Calculated properties

* amorphous In-Ga-Zn-O (In:Ga:Zn = 5:1:3), In atom (bonded to 5 O; 3.80 Å from the defect) at interstitial H (charge -1; as H on metal; nearest metals In at 2.0 Å, In at 2.1 Å, In at 2.3 Å, Zn at 2.8 Å and Ga at 3.4 Å): LAK on r2SCAN geometries (remark: such values missed their lab check, which had only other elements; a learned potential made the glass; usually not the lowest form at this charge) quadrupole coupling C_Q of ¹¹⁵In -156 MHz
* amorphous In-Ga-Zn-O (In:Ga:Zn = 5:1:6), O atom (neighbours Zn at 1.95 Å (which has 3 O), Zn at 2.15 Å (4 O), In at 2.18 Å (6 O), Zn at 2.20 Å (4 O); 2.6 Å from the defect) at an O vacancy holding one H (charge 0; as H on metal; the missing O was bonded to 2 In and 2 Zn; nearest metals Zn at 1.9 Å, Zn at 2.1 Å, In at 2.1 Å, In at 2.3 Å and In at 3.7 Å): LAK on r2SCAN geometries (remark: not checked against measurements; a learned potential made the glass; this form is never the stable one in HSE06) isotropic ¹⁷O hyperfine coupling -28.8 MHz, principal ¹⁷O hyperfine value (smallest in size) -17.1 MHz, principal ¹⁷O hyperfine value (middle in size) -17.2 MHz, principal ¹⁷O hyperfine value (largest in size) -52.1 MHz
* the gas-phase reaction Mo(C4H6)(CO)4 → Mo(CO)4 + butadiene, C4H6: butadiene: PBE0-D3(BJ) (remark: not checked against measurements) bond dissociation enthalpy at 298 K 205.4 kJ/mol, reaction entropy at 298 K and 1 bar 189 J/(mol K)
* Ag substituted at the Ta position in non-crystalline Ta50N32O18, mean over sites: r²SCAN (remark: not checked against measurements; a learned potential made the glass; some hops differ from the host atom's; only 2 sites gave a value; sites were chosen for an easy hop of the host's atom) activation energy of the vacancy hop relative to Ta's own (barrier difference less binding) -0.80 eV
* cubic In7Pt3 (Im-3m), r2SCAN structure: r2SCAN + SOC + Boltzmann transport with a constant mean free path (remark: the same calculation in r2SCAN missed its lab check; the mean Hall coefficient's sign depends on the scattering that is assumed) ordinary weak-field Hall coefficient at 295 K (negative if electron-like) 2.31 ×10⁻¹⁰ m³/C
* short-circuited Au(111)/wurtzite GaN(0001)/Au(111) capacitor, 8 cation planes thick, fcc Au strained to fit the film, abrupt single-domain model, at the interface that the polarization points away from: r2SCAN+rVV10 (remark: not checked against measurements) distance from the film's outermost cations to the electrode's first plane 2.78 Å, buckling of the electrode's first plane 0.37 Å, Bader charge of the nearer half of the electrode 2.01 e/nm², mean Bader charge of the film's outermost N -1.41 e, greatest height of the film's N beyond its outermost cations 0.61 Å
* surface-bound SiBr2CH3 on silicon-terminated Mo3Si(110): optB88-vdW//rev-vdW-DF2 (remark: the same calculation in rev-vdW-DF2 missed its lab check) formation energy (against CH4(g), SiH4(g), HBr(g) and H2(g)) -3.00 eV
* diamond cubic Si (Fd-3m), B on Si's site next to Zn on Si's site, net spin 1 μB at charge 0 and 0 μB at charge -1: HSE (remark: the spin is unsure) mass-weighted displacement ΔQ between the charge states (0/-1) 1.28 amu^½ Å, largest displacement of an atom between the charge states (0/-1) 0.08 Å
* rhombohedral IGZO (R3m), gallium-site titanium (Ti_{Ga}), ordered model, charge +1, no free-carrier scattering, 1e20 defects/cm³: PBEsol (partly with r2SCAN force constants) + T-matrix and Boltzmann transport (remark: the same calculation in r2SCAN missed its lab check on dopants that give free carriers; the real, disordered material conducts heat much less well) mean phonon-defect scattering rate from the mass change alone (0.5 THz) 0.00060 ns⁻¹, mean phonon-defect scattering rate from the mass change alone (1 THz) 0.0092 ns⁻¹, mean phonon-defect scattering rate from the mass change alone (1.5 THz) 0.048 ns⁻¹, mean phonon-defect scattering rate from the mass change alone (2 THz) 0.14 ns⁻¹, mean phonon-defect scattering rate from the mass change alone (3 THz) 0.33 ns⁻¹, mean phonon-defect scattering rate from the mass change alone (4 THz) 1.8 ns⁻¹
* Rh2 adsorbed on CH3-terminated α-cristobalite SiO2(101) (4.9 Si-CH3/nm²), lowest form found, unreacted with the surface: r2SCAN+rVV10 (remark: this method missed its lab check; rests on an intact structure that is metastable against reacting with the surface) energy per atom relative to the bulk metal 3.88 eV, binding energy per atom against free atoms (positive if bound) 1.91 eV
* thermal ALD of CoAl on Al/Co-terminated CoAl(110) from CoCp2, then AlH(CH3)2, doses: 10 Pa for 2 s then 100 Pa for 10 s, with 5 s purges: a mean-field microkinetic model on optB88-vdW//rev-vdW-DF2 (worse than guessing on published processes) (remark: this model missed its lab check; the model has no sink for the precursor's carbon, so any that stays limits growth; no growth of CoAl, with solid C favoured; that may be false, as this functional puts deposition too far uphill) net Al growth per cycle (100 °C) 0.00 atoms/nm², net Co growth per cycle (100 °C) 0.00 atoms/nm²
* 4H-carborundum, boron-chlorine pair (B_{C}–Cl_{C}), 4H polytype, charge +2, Cs symmetry, atom: the defect's B, with 4 Si as neighbours: r²SCAN on-site force constant (stiffest axis, with all other atoms held) 32.1 eV/Å², on-site force constant (middle axis, with all other atoms held) 27.4 eV/Å², on-site force constant (softest axis, with all other atoms held) 21.5 eV/Å²
* decomposition of adsorbed Al(CH3CH(CH2)CH3)Br2 to adsorbed AlBr2 and CH3CH(CH2)CH3 fragments on the Al-terminated (110) surface of γ-TiAl: r2SCAN+rVV10//rev-vdW-DF2 (remark: this method puts whole depositions too far uphill; the slab's lower magnetic state isn't used) reaction energy (each species adsorbed separately) 0.31 eV
* Si(001)-(2×1):H with one Sb atom at the nearest non-bonded equivalent top-layer site to the reaction site, reaction H* + H* → H2(g) (recombinative desorption) at neighbouring atoms of two dimers in one row (Si-H and Si-H), no H on Sb, 2.36 nm² cell: r2SCAN+rVV10 (remark: not checked against measurements) reaction energy (to the separated products) 2.31 eV, reaction energy (to the adsorbed products, before desorption) 2.27 eV, desorption energy of the gaseous product 0.04 eV
* a free-standing (101) film of 6 cation layers cut from tetragonal (P42/nmc) HfO2, indexed on a 3.6 × 3.6 × 5.2 Å cell, bare, doped with 1 Al for Hf and 1 F for O per 45 Å² cell, dopants in the outermost cation layer: r2SCAN+rVV10 (remark: not checked against measurements; the doped film is only metastable) mean effective coordination number of Al 4.7, mean bond length of Al 1.852 Å, mean Bader charge of Al 2.50 e, mean number of cations bound to F 1, mean bond length of F 2.000 Å, mean Bader charge of F -0.76 e
* aqueous-phase Ge–Ge cleavage reaction of Ge(GeH3)2(OH)-GeH3 (a cluster model for Ge) with HF, 3 further explicit waters, etchant at 1 mol/L, direct path with no adduct: ωB97M-V/SMD//B3LYP-D4 (remark: this method missed its lab check) Gibbs energy of the reactant complex relative to the separated reactants (25 °C) 15.9 kJ/mol, Gibbs energy of the first transition state relative to the separated reactants (Ge-F forms, Ge-Ge breaks and 2 H transfers, 25 °C) 135.7 kJ/mol, Gibbs energy of the intermediate relative to the separated reactants (with the bond broken and a new group on the center, 25 °C) 130.1 kJ/mol, Gibbs energy of the product complex relative to the separated reactants (25 °C) 2.7 kJ/mol
* amorphous Al2O3 with 7.2 OH per nm², O atom (bonded to H and C; donating an H bond to O) of intact adsorbed hexafluoroacetylacetone (enol), coverage 0.90 per nm²: HSE06 ΔSCF on r2SCAN+rVV10 geometries (remark: its lab check passed, but had no case like this; one small patch, and a learned potential made the glass; the surface is metastable, as it has a lower form) core-level O 1s binding energy (from the vacuum level of the adsorbate-free surface, calibrated to one measured line) 538.94 eV, core-level O 1s binding-energy shift (relative to the substrate's own line) 2.95 eV
* cubic cobalt disilicide (Fm-3m), fluorite-type structure, under a constant hydrostatic pressure of 4 GPa, in shear on (001) along [110], other stresses relaxed, stress and strain counted from the hydrostatic state: GGA-PBEsol (remark: past the first instability in r2SCAN) true shear stress (at 14% shear strain) 10.8 GPa, true shear stress (at 14.9% shear strain) 10.9 GPa, true shear stress (at 15.8% shear strain) 11.2 GPa, true shear stress (at 17.5% shear strain) 12.3 GPa, true shear stress (at 21% shear strain) 16.1 GPa, true shear stress (at 24.5% shear strain) 19.9 GPa
* the gas-phase reaction LiEt → LiH + C2H4: PBE0-D3(BJ) magnitude of the transition state's imaginary frequency 501 cm-1, C-H distance in the transition state (breaking bond) 1.937 Å, Li-C distance in the transition state (breaking bond) 2.086 Å, Li-H distance in the transition state (forming bond) 1.610 Å
* isolated neutral Ca–As atom pair, lowest electronic state found, the interaction energy over the bare nuclei's repulsion: scalar-relativistic r2SCAN (remark: not checked against measurements) screening function (1.1 Å apart) 0.00858, screening function (1.2 Å apart) 0.00611, screening function (1.3 Å apart) 0.00434, screening function (1.4 Å apart) 0.00310, screening function (1.5 Å apart) 0.00222, screening function (1.6 Å apart) 0.00155
* gaseous SnF4(SMe2), name: (dimethyl sulfide)tetrafluorotin: ωB97M-V//ωB97X-D3(BJ) Sn 5s share of the extra electron's orbital in the relaxed anion 41 %, F 2p share of the extra electron's orbital in the relaxed anion 26 %, Sn 5p share of the extra electron's orbital in the relaxed anion 16 %, S 3p share of the extra electron's orbital in the relaxed anion 8 %, share of the extra electron's orbital in the relaxed anion that lies outside the free atoms' occupied shells 4 %, root-mean-square radius of the extra electron's orbital in the relaxed anion 2.0 Å
* Pd3Be (Cmcm), r2SCAN structure, axes a < c < b: LAK + Boltzmann transport with a constant mean free path (remark: not checked against measurements) transverse orbital magnetoresistance Δρ/ρ (averaged over three axes, with field times mean free path at 100 T nm) 1.6 %, transverse orbital magnetoresistance Δρ/ρ (averaged over three axes, with field times mean free path at 1000 T nm) 34 %, longitudinal orbital magnetoresistance Δρ/ρ (averaged over three axes, with field times mean free path at 100 T nm) 0.85 %, longitudinal orbital magnetoresistance Δρ/ρ (averaged over three axes, with field times mean free path at 1000 T nm) 16 %
* RuAl6 (Cmcm), r2SCAN structure, axes b < a < c: r2SCAN + SOC product ρλ of resistivity and mean free path (constant mean free path, along a) 66.3 ×10⁻¹⁶ Ω m², product ρλ of resistivity and mean free path (constant mean free path, along b) 17.0 ×10⁻¹⁶ Ω m², product ρλ of resistivity and mean free path (constant mean free path, along c) 21.6 ×10⁻¹⁶ Ω m², product ρλ of resistivity and mean free path (constant mean free path, from the conductivity's mean over directions) 25.0 ×10⁻¹⁶ Ω m²
* surface-bound P2 on silicon-terminated TaSi2(10-12): r2SCAN+rVV10//rev-vdW-DF2 (remark: the same calculation in rev-vdW-DF2 missed its lab check; the surface itself rearranges) formation energy (against PH3(g) and H2(g)) -2.75 eV